With r²SCAN, we obtain for the (111) surface plane of cubic Zn3Si5C2N6 (I-43m, no. 217) (remark: may be polar) a specific surface energy of 2.94 J m-2.